At the WC level, a sheet of ordered MoS₁.₅Te₀.₅ shows an electron affinity χ of 4.0 eV.
According to r2SCAN, the neutral P vacancy (VP) (site 2 of 3) in ordered GaP₀.₅As₀.₅ (space group Pm) (24-atom cell) has a mean outward displacement of first-shell atoms from the defect site of -0.079 angstrom and a maximum host-atom displacement Δr_max of 0.317 angstrom.
At the PBEsol level, Mo replacing Hf (MoHf) in HfZrCN (space group R3m) (1 in 7) shows a unit cell dimension a of 3.229 angstrom, a c-axis length of 15.84 angstrom, an average nearest-neighbor distance at the 6-coordinate dopant site of 2.271 angstrom and a lattice volume change on a per-atom basis of -1.056 %.
At the PBE level, Co₃NiSi₈ (space group Pm3̄m) shows an average DOS within approximately ±0.4 eV of the Fermi level of 0.248 states/eV per atom.